Calculations on a Ga atom (bonded to 4 O; 3.95 Å from the defect) at an O vacancy (charge 0; the missing O was bonded to 2 In, 1 Ga and 1 Zn; nearest metals In at 1.8 Å, Zn at 1.9 Å, Ga at 2.2 Å, In at 2.7 Å and Zn at 3.2 Å) in amorphous InGaZnO4 with DFT (r2SCAN) (remark: such values missed their lab check; a learned potential made the glass) yield a ⁷¹Ga C_Q of 25.7 MHz and an asymmetry η_Q of the quadrupole coupling tensor of 0.85.